First-principles data

Compound & Space group & Case & Functional & Remark & Result \\
\hline
amorphous In-Ga-Zn oxide (In:Ga:Zn = 1:3:2) & - & O atom (neighbours Zn at 1.98 Å (which has 4 O), Zn at 2.02 Å (5 O), Ga at 2.03 Å (5 O), In at 2.07 Å (4 O)), defect-free, quenched sample 7, 1 eV broadening, energy scale calibrated to ZnO's measured peak & r²SCAN with half a core hole & not checked against measurements; a learned potential made the glass & peak cross-section of the O K-edge absorption (1st of 3 peaks) 1.04 Mb; peak cross-section of the O K-edge absorption (2nd of 3 peaks) 0.89 Mb; peak cross-section of the O K-edge absorption (3rd of 3 peaks) 0.76 Mb \\
short-circuited RuO$_{2}$(100)/Hf$_{0.5}$Zr$_{0.5}$O$_{2}$(001)/RuO$_{2}$(100) capacitor with a polar Pca2_1 film and O-terminated electrodes & - & 8 cation planes thick, ordered alloy, rutile RuO2 strained to fit the film, abrupt single-domain model, polarization counted from cubic fluorite, with 1 O removed for each outermost cation at its top interface, polarized toward the top interface & TASK on r²SCAN+rVV10 geometries & the same calculation in HSE06 missed its lab check; an electrode reconstructed & electron barrier (interface that the polarization points away from) 4.11 eV; electron barrier (interface that the polarization points toward) 2.78 eV; hole barrier (interface that the polarization points away from) 1.24 eV; hole barrier (interface that the polarization points toward) 2.58 eV \\
amorphous In-Zn oxide (In:Zn = 1:3) & - & O atom (bonded to 1 In and 3 Zn; 3.24 Å from the defect) at interstitial H (charge -1; as a hydroxyl; nearest metals Zn at 2.2 Å, Zn at 2.4 Å, Zn at 2.5 Å, Zn at 2.5 Å and Zn at 2.6 Å) & LAK on r²SCAN geometries & such values missed their lab check; a learned potential made the glass; it may ionize in a larger cell; metals trap two of the electrons, and in HSE06 such forms are almost never as stable as charge +1 & quadrupole coupling C_Q of ¹⁷O 3.05 MHz \\
germanium dangling bond back-bonded to three germanium atoms near the interface of GeO$_{2}$ with Ge(001) & - & 0.9 Å into the Ge from interface 1, total charge 0, reaction: Ge-Cl + H2O → Ge-OH + HCl & r²SCAN+rVV10 & one path at one site in one model; not checked against measurements & energy of the initial state relative to the neutral passivated site alone and H2O in the gas -0.49 eV; energy of the transition state relative to the neutral passivated site alone and H2O in the gas 0.48 eV \\
amorphous 2:1:3 indium-gallium-zinc oxide & - & Zn atom (bonded to 4 O; 3.55 Å from the defect) at an O vacancy with one H 3.6 Å away (charge -1; as H on metal; the missing O was bonded to 1 In, 2 Ga and 1 Zn; the metals nearest to the vacant site are Ga at 1.3 Å, In at 1.7 Å, Zn at 2.7 Å, Ga at 3.1 Å and Zn at 3.3 Å) & r²SCAN & such values missed their lab check; a learned potential made the glass; metals trap two of the electrons, and in HSE06 such forms are almost never as stable as charge +1; the sign means little, as η is near 1 & quadrupole coupling C_Q of ⁶⁷Zn 12.5 MHz; field-gradient asymmetry η 0.91 \\
reaction Ti(CH3)2Cp2* → Ti(CH3)Cp2* + CH3* on Si-terminated C54-TiSi2(111) precovered with 7.7 CH3 per nm² & - & 1.82 nm² surface supercell & RPBE//rev-vdW-DF2 & the surface itself rearranges & energy of the transition state relative to the gas-phase reactant 2.07 eV; energy of the transition state less that on the clean surface, both relative to the gas 1.57 eV \\
amorphous In-Ga-O with In:Ga = 1:1 & - & O atom (bonded to 1 In and 2 Ga; 2.92 Å from the defect) at an O vacancy holding one H (charge +1; as H on metal; the missing O was bonded to 1 In and 2 Ga; nearest metals Ga at 1.9 Å, Ga at 1.9 Å, In at 2.4 Å, In at 3.4 Å and Ga at 3.5 Å) & r²SCAN & not checked against measurements; a learned potential made the glass; without the cell's charged background, about 0.2 eV higher per unit of positive charge; with the core hole its sign may differ & initial-state O 1s binding-energy shift (relative to its element's mean in the defect-free film) 0.18 eV; initial-state O 1s binding-energy shift (relative to the same atom without the defect) 0.17 eV \\
amorphous 10:1:1 indium-gallium-zinc oxide & - & In atom (bonded to 5 O; 3.35 Å from the defect) at an O vacancy holding two H (charge +2; as one H on metal and a hydroxyl; the missing O was bonded to 2 Ga and 1 Zn; nearest metals Ga at 1.8 Å, Zn at 1.9 Å, Ga at 2.8 Å, Ga at 3.2 Å and In at 3.5 Å) & r²SCAN & such values missed their lab check, which had only other elements; a learned potential made the glass & quadrupole coupling C_Q of ¹¹⁵In 257 MHz; field-gradient asymmetry η 0.55 \\
one Re atom on free-standing monolayer GaS with one S vacancy in the upper face & - & - & RPBE on r²SCAN+rVV10 geometries & not checked against measurements; the top is a crossing of two electronic states; a trap on the path costs more to leave; from below, a trap on the path costs more to leave; the highest hop lies on one face, not in the crossing; leaving the opening costs more & barrier to pass through the sheet from where it lands (from above) 2.93 eV; barrier to pass through the sheet from where it lands (from below) 0.43 eV \\
AlN(10$\bar{1}$0) with coadsorbed OH (one on each surface Al) and H (one on each surface N) & - & etch step *Al + *OH + HF(g) + NH3(g) → *Al-F + H2O(g) + NH3(g) (HF turning OH into H2O, with NH3 as the proton's relay), 0.93 nm² supercell & HSE06-D3(BJ)//r²SCAN+rVV10 & not checked against measurements; a higher saddle may lie on the way; the saddle covers only a later part of the step; the saddle covers only part of the step; the surface is metastable, as it has a lower form & reverse barrier (from the adsorbed products) 0.49 eV \\
the aqueous cleavage of the B-O bond of B(OH)2-OSi(OH)3 (a cluster model of borosilicate glass) by HF2⁻ & - & 1 further explicit water, etchant at 1 mol/L, associative path & ωB97M-V/C-PCM//B3LYP-D4 & this method missed its lab check; with so few waters the separated reactants lie too high, so the etchant seems too reactive & Gibbs energy of the reactant complex relative to the separated reactants (25 °C) 0.1 kJ/mol; Gibbs energy of the first transition state relative to the separated reactants (B-F forms and H transfer, 25 °C) 31.4 kJ/mol; Gibbs energy of the intermediate relative to the separated reactants (adduct, 25 °C) -3.6 kJ/mol; Gibbs energy of the second transition state relative to the separated reactants (B-O breaks and H transfer, 25 °C) 43.7 kJ/mol; Gibbs energy of the product complex relative to the separated reactants (25 °C) -20.8 kJ/mol \\
Ni$_{2}$Al$_{3}$ intermetallic & P$\bar{3}$m1 & V_Ni–Br complex & r²SCAN+rVV10 on rescaled r²SCAN geometries & not checked against measurements; the lowest interstitial has a host atom off its site, which may take a high barrier to reach & log10 of the vacancies per host atom needed to trap half of the Br (100 °C) -20.0; log10 of the vacancies per host atom needed to trap half of the Br (400 °C) -11.0; log10 of the vacancies per host atom needed to trap half of the Br (800 °C) -6.7 \\
C & Fd$\bar{3}$m & Be$_\text{C}$ center, charge -1, spin 1/2, about C3v symmetry, nucleus: C with 4 C at 1.50 to 1.55 Å, 1.5 Å from the atom with the most spin, mean of 3 alike & HSE & - & principal ¹³C hyperfine value (smallest in size) -6.69 MHz; principal ¹³C hyperfine value (middle in size) -13.0 MHz; principal ¹³C hyperfine value (largest in size) -14.0 MHz; core-polarization part of the isotropic ¹³C hyperfine coupling 0.06 MHz \\
W(CO)6 adsorbed on bare β-Si3N4(0001) & - & coverage 0.67 per nm², intact & r²SCAN+rVV10 & the surface is metastable, as it has a lower form & deformation energy of the surface 3.68 eV; deformation energy of the adsorbate 10.34 eV; interaction energy of the deformed adsorbate and surface -19.45 eV; nonlocal dispersion term of the adsorption energy -0.73 eV \\
ZrAl$_{3}$ intermetallic & I4/mmm & D0₂₃ structure, uniaxial tension along [100], all other stresses relaxed & r²SCAN & - & stiffness of the softest long-wavelength acoustic wave (at 10% tensile strain) 30.1 GPa \\
monoclinic HfO$_{2}$ & - & (S$_\text{O}$ + Ta$_\text{Hf}$) complex, charge -1, spin 1, on the O site with 3 Hf at a mean 2.08 Å, about C1 symmetry, nucleus: Hf with 7 O at 2.06 to 2.25 Å, 3.32 Å from the atom with the most spin & PBEsol on HSE06 geometries & hardly checked against measurements for such a metal; the isotropic part lacks core polarization & isotropic ¹⁷⁷Hf hyperfine coupling a 6.33 MHz; axial ¹⁷⁷Hf hyperfine coupling b (A∥ = a + 2b) 0.03 MHz \\
O vacancy with 2 of its neighboring O swapped for 2 N, near the a-Al$_{2}$O$_{3}$/a-InGaZnO$_{4}$ interface & - & a-InGaZnO$_{4}$ side of interface 1, d = 6.4 Å & HSE & one site in one model & net spin moment (charge state +6) 0.00 μB \\
InAl3P4 & P-43m & Pd on In's site, an ordered alloy & r²SCAN with HSE06 band edges & - & lowest stable charge -2 e \\
Si(111):H with one H per top Si & - & etch step (*Si)2SiI2 + I(g) → (*Si)SiI3 + *Si• (I• breaking the Si-Si back bond; once the site has reacted with 1 HI), surface unit cell of 1.15 nm² & RPBE//r²SCAN+rVV10 & r2SCAN+rVV10 missed its lab check on barriers; a barrierless path may exist; a lower path may exist; its electronic state is in doubt; semilocal DFT tends to lower or remove radicals' barriers; the path was followed in a higher electronic state; without the halogen atom's spin-orbit coupling & transition-state energy (relative to the separated reactants) 0.51 eV \\
(2×1)-O phase on Mo(110), with half a monolayer of O in threefold hollow sites & - & one impact of a neutral 25 eV Kr atom, incident along the normal, on a line that passes 0.97 Å from Mo 0.1 Å below the top and 1.70 Å from Mo at the top, slab at 0 K, depths below the host's highest atom, negative above it & r²SCAN molecular dynamics & one trajectory, not a mean & kinetic energy of the projectile (at 1.3 fs) 25.05 eV; kinetic energy of the projectile (at 9.8 fs) 25.03 eV; kinetic energy of the projectile (at 18.4 fs) 24.79 eV; kinetic energy of the projectile (at 27.1 fs) 23.54 eV; kinetic energy of the projectile (at 36.3 fs) 16.57 eV; kinetic energy of the projectile (at 40.7 fs) 10.11 eV \\
interstitial Mg atom in borosilicate glass with a B:Si ratio of 4:15 & - & charge state +2, averaged over cells & r²SCAN & the glass is a bond-switching model & Bader charge of Mg (at the start of migration) 1.79 e; net spin moment (at the start of migration) 0.0 μB; distance from Mg to its nearest atom (at the start of migration) 2.02 Å; strain energy of the glass (at the start of migration) 1.94 eV \\
SiH$_{2}$I$_{2}$* → SiH$_{2}$I* + I* on Br-precovered, Si-terminated tetragonal MoSi$_{2}$(112) (6.5 Br/nm²) & - & 1.24 nm² surface supercell & optB88-vdW//rev-vdW-DF2 & the same calculation in rev-vdW-DF2 missed its lab check on clean surfaces' barriers; the surface itself rearranges; the layer has a lower arrangement that the search missed; the barrier may be too high, as the path starts above the reactants' lowest state; the layer rearranges into a higher form than its reference, and a lower one may exist & activation barrier from the adsorbed reactant 2.21 eV \\
4H-SiC & - & (F$_\text{C}$ + Mg$_\text{Si}$) complex, 4H polytype, charge +1, Cs symmetry, local vibrational mode: the only one, mostly of atoms other than the defect's Mg and F & r²SCAN & may depend on the cell's size and k-points; may lie within the host's longitudinal optical band & share of the mode's kinetic energy (on a C 2.05 Å from the defect's Mg, the higher in share of 2 such) 0.22; share of the mode's kinetic energy (on a C 2.05 Å from the defect's Mg, the lower in share of 2 such) 0.18 \\
Zr & P6$_{3}$/mmc & vacancy-mediated migration of beryllium, substitutional on the Zr site, paired with V_Zr & PBEsol on r²SCAN geometries & not checked against measurements & migration barrier (within the (001) plane) 1.00 eV; upper bound on the migration barrier (in all three dimensions) 1.04 eV; top of the highest hop in which the guest moves (above the lowest guest-vacancy pair) 1.00 eV; solute-vacancy binding energy (positive if they attract) 0.01 eV \\